Calculated properties

Crystal  Space group  Functional  Remark  Highest phonon wavenumber at q = 0 (without LO–TO splitting) [1/cm]
Co2Sn3  P-3m1, no. 164  SevenNet-0 (machine-learned potential)  without LO-TO splitting  173